Relaxed structures from a DFT study of SiH4 adsorbed on Si-terminated CoSi2(111) precovered with 0.7 iPr-dad per nm²

They can include metastable forms and reference structures, such as a clean host or a free molecule. Learned potentials proposed many of the starting structures, and made any amorphous part.

A slab (C8Co48H20N2Si97), relaxed in rev-vdW-DF2 with the first 72 atoms held:
175
Lattice="13.1029 0 0 -6.5515 11.3475 0 0 0 30" pbc="T T F"
Si 4.368 0 6
Si 10.919 0 6
Si 1.092 1.891 6
Si 7.643 1.891 6
Si -2.184 3.783 6
Si 4.368 3.783 6
Si 1.092 5.674 6
Si 7.643 5.674 6
Si -2.184 7.565 6
Si 4.368 7.565 6
Si -5.46 9.456 6
Si 1.092 9.456 6
Co 2.184 0 6.772
Co 8.735 0 6.772
Co -1.092 1.891 6.772
Co 5.46 1.891 6.772
Co 2.184 3.783 6.772
Co 8.735 3.783 6.772
Co -1.092 5.674 6.772
Co 5.459 5.674 6.772
Co -4.368 7.565 6.772
Co 2.184 7.565 6.772
Co -1.092 9.456 6.772
Co 5.459 9.456 6.772
Si 0 0 7.544
Si 6.551 0 7.544
Si 3.276 1.891 7.544
Si 9.827 1.891 7.544
Si 0 3.783 7.544
Si 6.551 3.783 7.544
Si -3.276 5.674 7.544
Si 3.276 5.674 7.544
Si 0 7.565 7.544
Si 6.551 7.565 7.544
Si -3.276 9.456 7.544
Si 3.276 9.456 7.544
Si 2.184 0 9.088
Si 8.735 0 9.088
Si -1.092 1.891 9.088
Si 5.46 1.891 9.088
Si 2.184 3.783 9.088
Si 8.735 3.783 9.088
Si -1.092 5.674 9.088
Si 5.459 5.674 9.088
Si -4.368 7.565 9.088
Si 2.184 7.565 9.088
Si -1.092 9.456 9.088
Si 5.459 9.456 9.088
Co 0 0 9.861
Co 6.551 0 9.861
Co 3.276 1.891 9.861
Co 9.827 1.891 9.861
Co 0 3.783 9.861
Co 6.551 3.783 9.861
Co -3.276 5.674 9.861
Co 3.276 5.674 9.861
Co 0 7.565 9.861
Co 6.551 7.565 9.861
Co -3.276 9.456 9.861
Co 3.276 9.456 9.861
Si 4.368 0 10.633
Si 10.919 0 10.633
Si 1.092 1.891 10.633
Si 7.643 1.891 10.633
Si -2.184 3.783 10.633
Si 4.368 3.783 10.633
Si 1.092 5.674 10.633
Si 7.643 5.674 10.633
Si -2.184 7.565 10.633
Si 4.368 7.565 10.633
Si -5.46 9.456 10.633
Si 1.092 9.456 10.633
Si 6.528 0 12.187
Si 3.27 1.888 12.183
Si 9.836 1.874 12.186
Si 0.01 3.77 12.187
Si 6.552 3.78 12.179
Si -3.274 5.67 12.178
Si 3.288 5.695 12.184
Si -0.001 7.559 12.18
Si 6.558 7.586 12.185
Si -3.298 9.46 12.188
Si 3.275 9.453 12.182
Si 6.552 11.341 12.181
Co 7.646 1.889 12.928
Co -2.183 3.779 12.925
Co 4.366 3.784 12.916
Co 1.1 5.672 12.931
Co 7.643 5.675 12.923
Co -2.186 7.563 12.919
Co 1.084 9.454 12.922
Co 4.336 0 12.957
Co 1.101 1.869 12.959
Co 4.382 7.592 12.967
Co -5.471 9.479 13.005
Co 4.377 11.32 12.954
Si 5.455 1.892 13.703
Si 12.011 1.883 13.699
Si 2.189 3.782 13.705
Si 8.741 3.776 13.705
Si -1.09 5.669 13.704
Si 5.463 5.681 13.691
Si 2.184 7.569 13.71
Si 8.733 7.563 13.691
Si -1.105 9.452 13.697
Si 2.175 11.34 13.697
Si 2.182 0.002 13.813
Si 5.462 9.462 13.821
Si 7.648 1.902 15.237
Si 4.382 3.788 15.217
Si 10.912 3.792 15.236
Si 7.667 5.631 15.219
Si 1.092 5.677 15.238
Si -2.174 7.55 15.223
Si 1.076 9.456 15.224
Si 4.347 0.003 15.273
Si 1.082 1.889 15.268
Si 4.381 7.574 15.281
Si -5.472 9.476 15.318
Si 4.339 11.333 15.26
Co 8.713 0.008 15.997
Co 5.477 1.888 16.002
Co 11.995 1.897 15.989
Co 2.182 3.778 16.002
Co 8.743 3.776 16.02
Co -1.093 5.678 16.012
Co 5.465 5.664 15.984
Co 2.183 7.564 16.01
Co 8.725 7.556 15.972
Co -1.089 9.453 15.996
Co 2.191 0.022 16.21
Co 5.46 9.484 16.234
Si 13.007 0.072 16.734
Si 9.826 1.89 16.697
Si 3.347 1.963 16.651
Si -0.012 3.798 16.661
Si 6.55 3.783 16.696
Si -3.276 5.683 16.697
Si 3.276 5.657 16.668
Si 6.583 7.471 16.672
Si -0.001 7.567 16.694
Si -3.227 9.392 16.65
Si 3.187 9.479 16.653
Si -0.001 11.343 16.694
N 1.04 0.008 18.14
N 6.091 8.543 18.079
H 1.076 2.083 18.348
H 4.223 7.652 18.343
C 7.237 8.975 18.82
C -5.243 10.164 18.844
C 1.11 1.222 19.034
C 5.014 8.033 19.01
H 3.29 1.08 19.226
H 4.131 10.018 19.223
H 12.058 1.269 19.346
H 5.975 6.09 19.273
H 7.688 8.201 19.449
H -4.368 10.223 19.497
H -1.896 8.079 19.631
H 0.352 9.052 19.649
C 2.404 1.309 19.839
H -1.611 10.493 19.813
C -0.119 1.275 19.939
C 5.485 6.866 19.88
C 4.452 9.172 19.852
H 2.516 2.338 20.212
Si -1.036 9.167 20.181
H 4.605 6.407 20.358
H 3.577 8.818 20.417
H -0.101 2.202 20.533
H -0.134 0.421 20.634
H 5.202 9.54 20.568
H 2.401 0.637 20.711
H 6.166 7.187 20.681
H -1.004 9.056 21.672

A slab (C8Co48H20N2Si97), relaxed in rev-vdW-DF2 with the first 72 atoms held:
175
Lattice="13.1029 0 0 -6.5515 11.3475 0 0 0 30" pbc="T T F"
Si 4.368 0 6
Si 10.919 0 6
Si 1.092 1.891 6
Si 7.643 1.891 6
Si -2.184 3.783 6
Si 4.368 3.783 6
Si 1.092 5.674 6
Si 7.643 5.674 6
Si -2.184 7.565 6
Si 4.368 7.565 6
Si -5.46 9.456 6
Si 1.092 9.456 6
Co 2.184 0 6.772
Co 8.735 0 6.772
Co -1.092 1.891 6.772
Co 5.46 1.891 6.772
Co 2.184 3.783 6.772
Co 8.735 3.783 6.772
Co -1.092 5.674 6.772
Co 5.459 5.674 6.772
Co -4.368 7.565 6.772
Co 2.184 7.565 6.772
Co -1.092 9.456 6.772
Co 5.459 9.456 6.772
Si 0 0 7.544
Si 6.551 0 7.544
Si 3.276 1.891 7.544
Si 9.827 1.891 7.544
Si 0 3.783 7.544
Si 6.551 3.783 7.544
Si -3.276 5.674 7.544
Si 3.276 5.674 7.544
Si 0 7.565 7.544
Si 6.551 7.565 7.544
Si -3.276 9.456 7.544
Si 3.276 9.456 7.544
Si 2.184 0 9.088
Si 8.735 0 9.088
Si -1.092 1.891 9.088
Si 5.46 1.891 9.088
Si 2.184 3.783 9.088
Si 8.735 3.783 9.088
Si -1.092 5.674 9.088
Si 5.459 5.674 9.088
Si -4.368 7.565 9.088
Si 2.184 7.565 9.088
Si -1.092 9.456 9.088
Si 5.459 9.456 9.088
Co 0 0 9.861
Co 6.551 0 9.861
Co 3.276 1.891 9.861
Co 9.827 1.891 9.861
Co 0 3.783 9.861
Co 6.551 3.783 9.861
Co -3.276 5.674 9.861
Co 3.276 5.674 9.861
Co 0 7.565 9.861
Co 6.551 7.565 9.861
Co -3.276 9.456 9.861
Co 3.276 9.456 9.861
Si 4.368 0 10.633
Si 10.919 0 10.633
Si 1.092 1.891 10.633
Si 7.643 1.891 10.633
Si -2.184 3.783 10.633
Si 4.368 3.783 10.633
Si 1.092 5.674 10.633
Si 7.643 5.674 10.633
Si -2.184 7.565 10.633
Si 4.368 7.565 10.633
Si -5.46 9.456 10.633
Si 1.092 9.456 10.633
Si -0.001 0.001 12.183
Si 3.282 1.868 12.185
Si 9.829 1.893 12.18
Si 0.013 3.76 12.186
Si 6.556 3.783 12.177
Si -3.265 5.685 12.188
Si 3.277 5.676 12.179
Si -0.006 7.568 12.184
Si 6.56 7.582 12.185
Si -3.275 9.459 12.181
Si 3.252 9.456 12.187
Si -0.023 11.341 12.189
Co 7.643 1.888 12.918
Co -2.174 3.781 12.93
Co 4.369 3.781 12.92
Co 1.091 5.671 12.915
Co 7.644 5.678 12.924
Co 4.37 7.568 12.929
Co 4.361 11.346 12.925
Co 1.107 1.862 12.968
Co -2.176 7.587 12.959
Co -5.449 9.482 12.957
Co 1.061 9.457 12.96
Co -2.196 11.324 13.004
Si 8.723 0.001 13.706
Si 5.459 1.892 13.689
Si 12.012 1.884 13.712
Si 2.189 3.775 13.688
Si 8.738 3.785 13.697
Si -1.087 5.673 13.701
Si 5.466 5.68 13.705
Si -4.367 7.571 13.703
Si 2.18 7.563 13.701
Si 5.452 9.462 13.703
Si -1.095 9.453 13.814
Si -4.364 11.341 13.822
Si 7.654 1.901 15.223
Si 4.389 3.821 15.216
Si 10.92 3.776 15.239
Si 1.107 5.666 15.217
Si 7.636 5.662 15.233
Si 4.373 7.552 15.237
Si 4.353 11.345 15.227
Si 1.104 1.879 15.282
Si -2.193 7.566 15.268
Si 1.071 9.454 15.277
Si 7.615 9.467 15.262
Si -2.196 11.324 15.317
Co 8.741 -0.001 16.011
Co 5.45 1.894 15.97
Co 12.01 1.889 16.013
Co 2.19 3.787 15.98
Co 8.734 3.773 16
Co -1.092 5.674 15.999
Co 5.467 5.675 16.018
Co 2.201 7.565 16
Co 8.718 7.553 15.995
Co 5.439 9.441 16.003
Co -1.087 9.431 16.212
Co -4.364 11.314 16.236
Si 9.816 5.653 16.65
Si 0.069 7.492 16.644
Si 6.6 0.063 16.658
Si 9.825 1.889 16.704
Si 3.308 1.983 16.672
Si 0.001 3.797 16.666
Si 6.551 3.771 16.686
Si 3.274 5.67 16.692
Si 6.548 7.56 16.707
Si -3.373 9.377 16.741
Si 3.276 9.456 16.7
Si 6.465 11.321 16.654
N 2.818 0.908 18.078
N -2.231 9.444 18.144
H 0.95 1.8 18.348
H -2.197 7.368 18.363
C 3.964 0.478 18.819
C -1.963 10.637 18.844
C 1.743 1.42 19.013
C -2.153 8.233 19.044
H 0.029 8.384 19.216
H -5.693 10.784 19.234
H 2.708 3.363 19.272
H 4.416 1.253 19.446
H -4.305 8.164 19.385
H 7.807 5.285 19.454
H -1.088 10.581 19.498
H 10.042 4.329 19.71
H 8.079 2.877 19.801
C -0.85 8.15 19.837
C 1.183 0.283 19.859
C 2.216 2.589 19.88
C -3.37 8.191 19.965
Si 8.614 4.23 20.132
H -0.731 7.12 20.204
H 0.312 0.64 20.428
H 1.338 3.049 20.357
H -3.33 7.288 20.592
H -3.39 9.068 20.631
H -4.614 11.264 20.572
H 2.898 2.268 20.681
H -0.85 8.817 20.711
H 8.537 4.437 21.611

A slab (C8Co48H20N2Si97), relaxed in rev-vdW-DF2 with the first 72 atoms held:
175
Lattice="13.1029 0 0 -6.5515 11.3475 0 0 0 30" pbc="T T F"
Si 4.368 0 6
Si 10.919 0 6
Si 1.092 1.891 6
Si 7.643 1.891 6
Si -2.184 3.783 6
Si 4.368 3.783 6
Si 1.092 5.674 6
Si 7.643 5.674 6
Si -2.184 7.565 6
Si 4.368 7.565 6
Si -5.46 9.456 6
Si 1.092 9.456 6
Co 2.184 0 6.772
Co 8.735 0 6.772
Co -1.092 1.891 6.772
Co 5.46 1.891 6.772
Co 2.184 3.783 6.772
Co 8.735 3.783 6.772
Co -1.092 5.674 6.772
Co 5.459 5.674 6.772
Co -4.368 7.565 6.772
Co 2.184 7.565 6.772
Co -1.092 9.456 6.772
Co 5.459 9.456 6.772
Si 0 0 7.544
Si 6.551 0 7.544
Si 3.276 1.891 7.544
Si 9.827 1.891 7.544
Si 0 3.783 7.544
Si 6.551 3.783 7.544
Si -3.276 5.674 7.544
Si 3.276 5.674 7.544
Si 0 7.565 7.544
Si 6.551 7.565 7.544
Si -3.276 9.456 7.544
Si 3.276 9.456 7.544
Si 2.184 0 9.088
Si 8.735 0 9.088
Si -1.092 1.891 9.088
Si 5.46 1.891 9.088
Si 2.184 3.783 9.088
Si 8.735 3.783 9.088
Si -1.092 5.674 9.088
Si 5.459 5.674 9.088
Si -4.368 7.565 9.088
Si 2.184 7.565 9.088
Si -1.092 9.456 9.088
Si 5.459 9.456 9.088
Co 0 0 9.861
Co 6.551 0 9.861
Co 3.276 1.891 9.861
Co 9.827 1.891 9.861
Co 0 3.783 9.861
Co 6.551 3.783 9.861
Co -3.276 5.674 9.861
Co 3.276 5.674 9.861
Co 0 7.565 9.861
Co 6.551 7.565 9.861
Co -3.276 9.456 9.861
Co 3.276 9.456 9.861
Si 4.368 0 10.633
Si 10.919 0 10.633
Si 1.092 1.891 10.633
Si 7.643 1.891 10.633
Si -2.184 3.783 10.633
Si 4.368 3.783 10.633
Si 1.092 5.674 10.633
Si 7.643 5.674 10.633
Si -2.184 7.565 10.633
Si 4.368 7.565 10.633
Si -5.46 9.456 10.633
Si 1.092 9.456 10.633
Si 0.012 0.021 12.184
Si 3.281 1.913 12.185
Si 9.826 1.886 12.18
Si -0.003 3.779 12.182
Si 6.53 3.787 12.188
Si 3.277 5.668 12.181
Si 9.803 5.672 12.187
Si 0.009 7.547 12.187
Si 6.546 7.561 12.183
Si 3.287 9.444 12.187
Si -3.276 9.453 12.179
Si 0.002 11.345 12.179
Co 4.366 0.003 12.92
Co 10.927 -0.001 12.931
Co 7.642 1.891 12.921
Co 10.909 3.78 12.924
Co -2.183 7.561 12.926
Co 1.094 9.453 12.923
Co 7.641 9.458 12.917
Co 1.105 1.918 12.968
Co 4.356 3.806 13.005
Co 1.102 5.645 12.953
Co 7.612 5.673 12.96
Co 4.377 7.542 12.959
Si 2.187 0.007 13.691
Si -1.092 1.895 13.712
Si 5.458 1.89 13.689
Si 8.722 3.779 13.706
Si -1.102 5.665 13.696
Si 2.184 7.557 13.698
Si 8.73 7.565 13.703
Si -1.087 9.45 13.697
Si 5.464 9.456 13.706
Si 2.186 11.344 13.704
Si 2.187 3.787 13.821
Si 5.457 5.676 13.814
Si 10.918 0.004 15.24
Si 7.654 1.879 15.225
Si 10.902 3.782 15.226
Si -2.181 7.575 15.235
Si -5.446 9.461 15.218
Si 1.087 9.465 15.234
Si -2.162 11.305 15.215
Si 1.104 1.9 15.281
Si 4.355 3.803 15.318
Si 1.064 5.658 15.259
Si 7.622 5.676 15.276
Si 4.358 7.562 15.269
Co 8.735 0.005 16.011
Co 5.448 1.883 15.97
Co 12.008 1.89 16.013
Co 8.738 3.78 16.01
Co -1.114 5.683 15.995
Co -4.35 7.562 16.003
Co 2.168 7.57 15.989
Co -1.084 9.449 16.005
Co 5.457 9.452 16.004
Co -4.363 11.337 15.984
Co 2.184 3.809 16.233
Co 5.466 5.695 16.21
Si 6.549 0.009 16.682
Si 3.307 1.796 16.672
Si 9.825 1.893 16.708
Si 6.598 3.716 16.657
Si -0.088 3.806 16.652
Si -3.275 5.671 16.701
Si 3.179 5.746 16.736
Si -0.002 7.564 16.687
Si 6.621 7.637 16.651
Si -3.275 9.457 16.692
Si 3.262 9.472 16.664
Si 6.551 11.331 16.668
N 2.814 2.866 18.078
N 4.314 5.678 18.143
H 0.943 1.981 18.343
H 4.355 7.753 18.352
C 3.959 3.297 18.821
C 4.581 4.487 18.846
C 1.736 2.357 19.01
C 4.386 6.892 19.037
H 0.861 4.346 19.226
H 6.565 6.737 19.233
H 2.688 0.409 19.268
H 2.23 6.942 19.345
H 4.409 2.523 19.45
H 5.455 4.544 19.501
H 0.755 9.494 19.463
C 5.679 6.974 19.845
H -1.358 8.308 19.801
H -1.313 10.747 19.799
C 2.203 1.187 19.877
C 1.179 3.498 19.854
C 3.155 6.947 19.941
H 5.797 8.004 20.213
Si -0.56 9.513 20.166
H 1.323 0.733 20.358
H 0.304 3.146 20.42
H 3.172 7.875 20.533
H 1.932 3.862 20.569
H 3.138 6.094 20.636
H 2.89 1.503 20.676
H 5.668 6.307 20.72
H -0.323 9.514 21.642

A slab (C8Co48H20N2Si97), relaxed in rev-vdW-DF2 with the first 72 atoms held:
175
Lattice="13.1029 0 0 -6.5515 11.3475 0 0 0 30" pbc="T T F"
Si 4.368 0 6
Si 10.919 0 6
Si 1.092 1.891 6
Si 7.643 1.891 6
Si -2.184 3.783 6
Si 4.368 3.783 6
Si 1.092 5.674 6
Si 7.643 5.674 6
Si -2.184 7.565 6
Si 4.368 7.565 6
Si -5.46 9.456 6
Si 1.092 9.456 6
Co 2.184 0 6.772
Co 8.735 0 6.772
Co -1.092 1.891 6.772
Co 5.46 1.891 6.772
Co 2.184 3.783 6.772
Co 8.735 3.783 6.772
Co -1.092 5.674 6.772
Co 5.459 5.674 6.772
Co -4.368 7.565 6.772
Co 2.184 7.565 6.772
Co -1.092 9.456 6.772
Co 5.459 9.456 6.772
Si 0 0 7.544
Si 6.551 0 7.544
Si 3.276 1.891 7.544
Si 9.827 1.891 7.544
Si 0 3.783 7.544
Si 6.551 3.783 7.544
Si -3.276 5.674 7.544
Si 3.276 5.674 7.544
Si 0 7.565 7.544
Si 6.551 7.565 7.544
Si -3.276 9.456 7.544
Si 3.276 9.456 7.544
Si 2.184 0 9.088
Si 8.735 0 9.088
Si -1.092 1.891 9.088
Si 5.46 1.891 9.088
Si 2.184 3.783 9.088
Si 8.735 3.783 9.088
Si -1.092 5.674 9.088
Si 5.459 5.674 9.088
Si -4.368 7.565 9.088
Si 2.184 7.565 9.088
Si -1.092 9.456 9.088
Si 5.459 9.456 9.088
Co 0 0 9.861
Co 6.551 0 9.861
Co 3.276 1.891 9.861
Co 9.827 1.891 9.861
Co 0 3.783 9.861
Co 6.551 3.783 9.861
Co -3.276 5.674 9.861
Co 3.276 5.674 9.861
Co 0 7.565 9.861
Co 6.551 7.565 9.861
Co -3.276 9.456 9.861
Co 3.276 9.456 9.861
Si 4.368 0 10.633
Si 10.919 0 10.633
Si 1.092 1.891 10.633
Si 7.643 1.891 10.633
Si -2.184 3.783 10.633
Si 4.368 3.783 10.633
Si 1.092 5.674 10.633
Si 7.643 5.674 10.633
Si -2.184 7.565 10.633
Si 4.368 7.565 10.633
Si -5.46 9.456 10.633
Si 1.092 9.456 10.633
Si -0.001 0.001 12.183
Si 3.282 1.869 12.185
Si 9.829 1.893 12.18
Si 0.013 3.761 12.186
Si 6.555 3.783 12.177
Si -3.265 5.686 12.187
Si 3.277 5.676 12.179
Si -0.006 7.568 12.183
Si 6.559 7.582 12.184
Si -3.275 9.459 12.181
Si 3.252 9.456 12.187
Si -0.023 11.341 12.189
Co 7.643 1.889 12.918
Co -2.175 3.782 12.93
Co 4.369 3.781 12.92
Co 1.091 5.671 12.915
Co 7.644 5.678 12.924
Co 4.37 7.568 12.929
Co 4.36 11.346 12.925
Co 1.106 1.863 12.967
Co -2.176 7.588 12.959
Co -5.449 9.482 12.957
Co 1.061 9.457 12.96
Co -2.196 11.324 13.003
Si 8.723 0.002 13.705
Si 5.459 1.892 13.69
Si 12.012 1.885 13.711
Si 2.189 3.776 13.687
Si 8.738 3.785 13.697
Si -1.087 5.673 13.701
Si 5.465 5.68 13.705
Si -4.367 7.571 13.702
Si 2.18 7.563 13.701
Si 5.451 9.462 13.703
Si -1.095 9.454 13.813
Si -4.364 11.341 13.821
Si 7.653 1.901 15.223
Si 4.389 3.822 15.216
Si 10.92 3.776 15.239
Si 1.107 5.666 15.217
Si 7.635 5.663 15.233
Si 4.372 7.552 15.237
Si 4.353 11.346 15.227
Si 1.104 1.88 15.281
Si -2.193 7.567 15.267
Si 1.07 9.455 15.277
Si 7.614 9.467 15.262
Si -2.196 11.325 15.316
Co 8.74 0 16.01
Co 5.449 1.894 15.97
Co 12.009 1.889 16.013
Co 2.189 3.787 15.979
Co 8.733 3.773 15.999
Co -1.093 5.675 15.999
Co 5.467 5.675 16.018
Co 2.201 7.565 16
Co 8.717 7.553 15.994
Co 5.438 9.442 16.003
Co -1.088 9.432 16.211
Co -4.366 11.315 16.234
Si 9.816 5.654 16.649
Si 0.068 7.492 16.644
Si 6.601 0.064 16.658
Si 9.825 1.89 16.703
Si 3.307 1.983 16.671
Si 0 3.798 16.665
Si 6.551 3.771 16.687
Si 3.274 5.671 16.692
Si 6.548 7.56 16.707
Si -3.373 9.378 16.739
Si 3.276 9.457 16.7
Si 6.464 11.321 16.653
N 2.814 0.909 18.076
N -2.233 9.446 18.143
H 0.947 1.8 18.341
H -2.199 7.37 18.36
C 3.96 0.479 18.819
C -1.967 10.639 18.844
C 1.738 1.422 19.008
C -2.156 8.235 19.041
H 0.026 8.387 19.216
H -5.695 10.784 19.228
H 2.702 3.365 19.265
H 4.409 1.254 19.448
H -4.308 8.168 19.378
H 7.82 5.235 19.483
H -1.093 10.583 19.499
H 10.088 4.351 19.688
H 8.176 2.835 19.797
C -0.854 8.151 19.835
C 1.177 0.285 19.853
C 2.21 2.591 19.874
C -3.375 8.193 19.961
Si 8.672 4.2 20.135
H -0.734 7.121 20.203
H 1.331 3.052 20.349
H 0.303 0.64 20.418
H -3.337 7.287 20.585
H -3.394 9.067 20.629
H -4.623 11.268 20.57
H 2.89 2.272 20.677
H -0.856 8.819 20.71
H 8.616 4.389 21.617
